First-principles data

Within HISS, interstitial F in non-crystalline Ga-Zn oxide of metal ratio Ga:Zn = 1:2 (site where it relaxes to a fluoride ion in the -1 charge state, d(F–Ga) = 1.92 Å, d(F–Zn) = 2.25, 2.31 Å, E_F = E_C, μ_F = ½E(F₂)) (remark: a learned potential made the glass; not checked against measurements; one site in one model; includes a lasting rearrangement of the glass) is found to have a formation energy in charge state -1 of -3.67 eV.
Within r2SCAN, GaSb (gallium(III) antimonide) (space group #216) (pure shear stress on the (001) plane in the [100] direction) is found to have a separation of the gallium–antimony neighbours most extended by the load when sheared to 17.5% strain of 2.745 angstrom, a separation of the gallium–antimony neighbours most extended by the load when sheared to 21% strain of 2.758 angstrom, a separation of the gallium–antimony neighbours most extended by the load when sheared to 24.5% strain of 2.769 angstrom, a separation of the gallium–antimony neighbours most extended by the load when sheared to 28% strain of 2.773 angstrom and a separation of the gallium–antimony neighbours most extended by the load when sheared to 31.5% strain of 2.762 angstrom.
Within PBEsol, the band of the O-H stretch of weakly hydrogen-bonded OH bonded to two Zn (one mode per cell) at the reacting site after the step O-H* + MoO2Cl2 → O-MoO2Cl* + HCl on amorphous InGaZnO₄ with 6.9 OH/nm² (cell area 1.2 nm²) (remark: not checked against measurements; one small patch, and a learned potential made the glass; the product may have lower forms; rough, from few k-points) is found to have an absolute IR intensity A per cell (E ∥ surface, both directions summed) of 220 km/mol.
O bound to the Si vacancy in Ti₃SiC₂ (titanium silicocarbide) (space group #194) (O coordinated by 3 Ti, vacancy formation energy included, O referenced to O₂ gas and removed Si to elemental Si) was studied in r2SCAN+rVV10 on rescaled r2SCAN geometries (remark: not checked against measurements), where its solution energy without ZPE correction equals -2.00 eV and its ΔE_sol (with r2SCAN ZPE correction) equals -1.97 eV.
an Mo atom dissolved interstitially in amorphous ZrSiO₄ (charge state +2, averaged over cells) was studied in HSE06 on r2SCAN geometries (remark: not checked against measurements; a learned potential made the glass), where its overall barrier to travel 10 Å from the most stable position equals 2.48 eV.
gaseous LaCl3(C2H4) (name: trichloro(ethylene)lanthanum) was studied in binary-encounter-Bethe (BEB) theory on G0W0 levels//ωB97X-D3(BJ) (remark: not checked against measurements), where its total cross section for ionization by electron impact at 100 eV equals 20.2 Å², its total cross section for ionization by electron impact at 200 eV equals 15.5 Å², its total cross section for ionization by electron impact at 500 eV equals 8.85 Å² and its total cross section for ionization by electron impact at 1000 eV equals 5.30 Å².
SiH2CH3 adsorbed on Si-terminated PtSi(011) (axes b < a < c) precovered with 4.4 PF3 per nm² (surface cell area 1.58 nm²) was studied in RPBE//rev-vdW-DF2 (remark: the same calculation in rev-vdW-DF2 missed its lab check on clean surfaces; the layer rearranges into a lower form than its reference; the search may have missed a lower arrangement of the layer), where its formation energy (gas-phase references: CH₄, SiH₄, H₂) equals 1.37 eV and its change in adsorbate binding energy from the clean surface (positive = weakened, negative = strengthened) equals 1.60 eV.
In in an interstitial position in VN (vanadium mononitride) (space group #187) was studied in optB86b-vdW on r2SCAN geometries (remark: not checked against measurements; a structure wasn't relaxed in its final electronic state; it pushes an atom of V off its site), where its dissolution energy of In, referenced to bulk In equals 15.46 eV.
The etch reaction CuBr(s) + pyridine(g) → CuBr(py)(g) (py = pyridine) of CuBr (bulk) (space group F-43m) was studied in ωB97M-V//r2SCAN+rVV10 (remark: only r2SCAN+rVV10 has a lab check's verdict), where its ΔE_rxn per atom removed (overall reaction) equals 0.52 eV.
Within HSE06 on r2SCAN geometries, a Zn atom (bonded to 4 O; 2.31 Å from the defect) at an O vacancy (charge +2; the missing O was bonded to 1 In, 1 Ga and 1 Zn; nearest metals In at 2.1 Å, Zn at 2.3 Å, Ga at 2.6 Å, Ga at 3.7 Å and Ga at 3.9 Å) in amorphous In-Ga-Zn oxide (In:Ga:Zn = 1:2:1) (remark: such values missed their lab check; a learned potential made the glass; the sign means little, as η is near 1) is found to have a zinc-67 quadrupolar coupling C_Q of -38.5 MHz.
Within LAK on r2SCAN geometries, a Ga atom (bonded to 4 O; 3.94 Å from the defect) at interstitial H (charge -1; as a hydroxyl; nearest metals Ga at 2.5 Å, Zn at 2.5 Å, Zn at 2.5 Å, Zn at 2.6 Å and Ga at 2.7 Å) in amorphous oxide of Ga and Zn in the atomic ratio 2:1 (remark: such values missed their lab check; a learned potential made the glass; metals trap two of the electrons; includes a lasting rearrangement of the glass) is found to have a ⁷¹Ga quadrupole coupling constant (C_Q) of -22.4 MHz.
Within LAK ΔSCF on r2SCAN geometries, a Zn atom (neighbours O at 1.94, 2.03, 2.08, 2.11 and 2.16 Å; nearest metal Zn at 2.68 Å; 2.79 Å from the defect) at interstitial H (charge +1; as a hydroxyl; nearest metals Zn at 2.2 Å, In at 2.5 Å, In at 2.7 Å, Zn at 2.8 Å and Zn at 2.9 Å) in amorphous oxide of In and Zn in the atomic ratio 1:2 (remark: not checked against measurements; a learned potential made the glass; without the cell's charged background, about 0.2 eV higher per unit of positive charge) is found to have a Zn 2p core-level binding energy shift relative to the Zn average in the defect-free film of 0.00 eV.
Interstitial Pt in zinc-blende GeSi (space group F-43m) (ordered model, neutral) was studied in HSE06 (partly with r2SCAN force constants) + T-matrix and Boltzmann transport (remark: the same calculation in r2SCAN missed its lab check; may not be converged in the phonon mesh; rough, as it's largely extrapolated to long waves; from a small supercell, whose images affect the defect strongly; the real, disordered material conducts heat much less well; rough, as an atom is too loosely held to be harmonic), where its lattice thermal conductivity κ_L (300 K, 1e21 defects/cm³) equals 9.30 W m-1 K-1.
Within r2SCAN molecular dynamics, the recoil ejection of Cl from the surface of initially bare amorphous HfO2, then modified (added HCl: 0.8 per nm²) (kick along the outward normal to the Cl atom, which has 1 Cl-Hf bond to the surface and is outermost, 1.19 nm² cell at 0 K, one trajectory after a recoil of 6.135 eV) (remark: a learned potential made the glass) is found to have an instantaneous E_k of Cl in the surface-normal direction at 10.3 fs of 5.23 eV, an instantaneous E_k of Cl in the surface-normal direction at 19.3 fs of 4.26 eV, an instantaneous E_k of Cl in the surface-normal direction at 29.8 fs of 3.43 eV, an instantaneous E_k of Cl in the surface-normal direction at 41.8 fs of 2.79 eV, an instantaneous E_k of Cl in the surface-normal direction at 55.3 fs of 2.31 eV and an instantaneous E_k of Cl in the surface-normal direction at 70.3 fs of 1.96 eV.
Within r2SCAN-D4//ωB97X-D3(BJ), the product adduct of the vapor-phase abstraction step WO₂Cl₂ + SiCl₃ → WO₂Cl + SiCl₄ (spin doublet) (remark: not checked against measurements; strong spin-orbit coupling is left out) is found to have a 298 K enthalpy referenced to the isolated reactants of -2.9 kJ/mol.
Within transition-state theory on rev-vdW-DF2//r2SCAN+rVV10, the reaction NH3 → NH2* + H* (dissociative adsorption) on clean Ta(110) (1.23 nm² surface cell) (remark: r2SCAN+rVV10 missed its lab check on barriers) is found to have a base-10 logarithm of the rate constant (s⁻¹) at 100 °C, with the adsorbed state as the initial state of 5.8, a base-10 logarithm of the rate constant (s⁻¹) at 200 °C, with the adsorbed state as the initial state of 7.1, a base-10 logarithm of the rate constant (s⁻¹) at 300 °C, with the adsorbed state as the initial state of 8.0 and a base-10 logarithm of the rate constant (s⁻¹) at 400 °C, with the adsorbed state as the initial state of 8.6.
Within HSE06, a P-for-O substitution in HfZrO₄ (hafnium zirconate) (space group #65) (Wyckoff 4g, CN = 1 (Hf) + 2 (Zr), ⟨d⟩ = 2.10 Å) (remark: an unsure finite-size correction; the host's gap may be too narrow; not checked against measurements) is found to have a (7+/5+) transition level above the valence band of 2.24 eV and a (7+/5+) transition level below the conduction band of 3.12 eV.
The ligand transfer Cl* + Si(CH3)3(NMe2) → NMe2* + SiCl(CH3)3, which hands NMe2 to a top Cu atom (originally bonded to 3 Cl) on CuCl(110) (1.60 nm² surface cell) was studied in RPBE//r2SCAN+rVV10 (remark: r2SCAN+rVV10 missed its lab check on barriers; other bonds change too; the product has a lower form; the whole slab distorted, so it may not be the real surface), where its effective activation energy E_a,eff (largest uphill climb from any state to a later one, desorption included) equals 2.58 eV.
C on O's site in hexagonal La2O3 (space group P-3m1) (net spin 2 μB at charge +2 and 1 μB at charge +1) was studied in DD-r2SCAN (remark: one charge is never the lowest (negative U); such values missed their lab check), where its E_rel (q = +2, from the q = +1 geometry) equals 1.06 eV, its mean number of phonons emitted (Huang–Rhys factor) on relaxing in charge state +2 from the charge +1 geometry equals 34, its ħω_eff, charge state q = +2, along the +2/+1 configuration coordinate equals 26 meV, its E_rel (q = +1, from the q = +2 geometry) equals 1.06 eV, its mean number of phonons emitted (Huang–Rhys factor) on relaxing in charge state +1 from the charge +2 geometry equals 35 and its ħω_eff, charge state q = +1, along the +2/+1 configuration coordinate equals 25 meV.
Within one-shot HSE06 on r2SCAN+rVV10 orbitals and geometries, a vacuum-separated ZrO₂ (001) slab containing 6 cation planes and constructed from the non-centrosymmetric orthorhombic structure (space group Pca2_1) (P along [001], 1×2 supercell, 2 each of OH⁻ on the (+) polar surface and H⁺ on the (−) polar surface, Zr-site doping with 2 Nd plus 1 O vacancy per 53 Å² supercell, Nd in cation layer 1 counted from the (+) surface) (remark: the same calculation in r2SCAN+rVV10 missed its lab check; includes a lasting rearrangement of the host; includes a rearrangement of a face with the dopants in the middle) is found to have a segregation energy from the film center, negative if favorable of -0.429 eV per Nd.
Within HSE06 ΔSCF on r2SCAN geometries, a hydroxyl's O at an O vacancy holding two H (charge +2) in amorphous oxide of In and Zn in the atomic ratio 1:5 (remark: a learned potential made the glass; without the cell's charged background, about 0.2 eV higher per unit of positive charge; some sites include a lasting rearrangement of the glass) is found to have an O 1s core-level shift (CLS) averaged over 6 sites and referenced to the mean O binding energy in the defect-free film of 1.60 eV, a lowest of 6 site-resolved oxygen 1s binding-energy shifts, with the oxygen mean in the defect-free film taken as zero of 0.89 eV and an O 1s chemical shift with respect to the average O 1s binding energy in the defect-free film, highest of 6 sites of 2.15 eV.
Within PBEsol ΔSCF on r2SCAN geometries, a Mo atom (bonded to 1 O at 2.36 Å, 8 Mo at 2.52 to 3.05 Å and 1 La at 3.10 Å; bonded to the added La; in the electrode's outer plane) at La on Mo's site (1.6 Å into the amorphous SiO2 from the electrode's outer plane) in a stack of metal-insulator-metal stack (amorphous SiO₂, Mo(110) electrodes, O excess of 1.8 atoms/nm²) (remark: atoms' shifts narrowly missed their lab check; one small model of the interface; the stack has a lower, rebuilt form; includes a wider rearrangement of the stack; atoms move off their sites) is found to have a Mo 3d binding energy shift with respect to the same atom without the defect of -0.37 eV, a Mo 3d binding-energy shift excluding final-state screening, vs. the same atom with no defect of -0.40 eV and a final-state contribution to the Mo 3d core-level shift relative to the same atom without the defect of 0.03 eV.
Within LAK with a full core hole on r2SCAN geometries, an O atom (of a hydroxyl; neighbours Zn at 1.99 Å (which has 4 O), Ga at 2.05 Å (6 O), Zn at 2.08 Å (5 O); H at 0.969 Å; 0.97 Å from the defect) at interstitial H (charge +1; as a hydroxyl; nearest metals Zn at 2.3 Å, Ga at 2.5 Å, Zn at 2.5 Å, In at 2.7 Å and Ga at 2.9 Å) in amorphous indium gallium zinc oxide with an atomic ratio of In:Ga:Zn = 2:1:2 (broadening = 1 eV, energy calibrated to expt. ZnO peak) (remark: such values missed their lab check; a learned potential made the glass) is found to have an O K-edge XANES onset energy at σ = 0.25 Mb of 533.52 eV, an O K-edge XAS centroid (528–548 eV) of 539.64 eV, a X-ray absorption peak energy E_p (O K edge, 1st of 3 peaks) of 535.4 eV, a photon energy of O K-edge absorption peak 2 of 3 of 540.3 eV and an O K-edge absorption peak energy (3rd of 3 peaks) of 546.6 eV.
The band of the rock of CH3 bonded to N (the highest in wavenumber of 3 such; one mode per cell) at the reacting site after the step SiMe3(NMe2) → SiMe3* + NMe2* on pristine GaN(101̄0) (cell area 1.0 nm²) was studied in r2SCAN+rVV10 (remark: the product may have lower forms), where its contribution of the assigned motion to the band equals 67 %.